Calculations on the La-Ag compound LaAg (space group Pnma) with rMS-RPBEl yield a D(E) averaged from about 0.4 eV below to about 0.4 eV above EF of 0.950 states/eV per atom.